Simulation summary

HSE06 with spin–orbit coupling run on monoclinic In3ScTe6Y2 (C2/m), hole carriers finished: Seebeck coefficient S at T = 900 K and doping concentration 1e+18 cm⁻³ = 20 μV K⁻¹, Seebeck coefficient S at T = 900 K and doping concentration 1e+19 cm⁻³ = 33 μV K⁻¹, Seebeck coefficient S at T = 900 K and doping concentration 1e+20 cm⁻³ = 67 μV K⁻¹